Calculated properties

crystal  theory  remark  result
the reaction CH2CHCC* → CHCHCC* + H* on Al/Rh-terminated RhAl(110)  harmonic transition-state theory on rev-vdW-DF2  this method missed its lab check on barriers  lg(k_fwd/s⁻¹) at 200 °C 7.8; lg(k_fwd/s⁻¹) at 300 °C 8.5; lg(k_fwd/s⁻¹) at 400 °C 9.1; base-10 logarithm of the per-site reverse rate constant in s⁻¹ at 300 °C and unit coverages 7.8
gaseous Hf(OSiH2OSiH2OSiH2CH3)(CH3)Cp2  ωB97X-D3(BJ)  -  μ_tot 2.55 D